First-principles data

* Hf2C [Fd-3m], (001) facet, 13.8 Å film: BLYP work function φ 2.9 eV
* Ni5Pd2Pt2 [C2/m], (100) facet, 10.4 Å film: r²SCAN work function φ 4.6 eV